First-principles data

Formula, Symmetry, System, Method, Result
ordered Sc₀.₅In₀.₅N, "P4̄m2, tetragonal", "biaxial ε_∥ = -0.5%, (001) plane", DFT (PBEsol), electron effective mass m* 0.27 m_0
HfSiC₂, "P3m1, trigonal", -, PBEsol on HSE06 bands + spin-orbit coupling, "μ_n (directional avg., T = 300 K) 571.4 cm²/Vs; electron mobility (⊥ c, 300 K) 791.9 cm²/Vs; μ_e,∥c (300 K) 130.3 cm²/Vs; electron mobility μ_n (avg. in strained plane, T = 300 K) 791.9 cm²/Vs; out-of-plane component of the electron mobility μ_n under in-plane strain (300 K) 130.3 cm²/Vs; isotropically averaged hole mobility (T = 300 K) 28.87 cm²/Vs"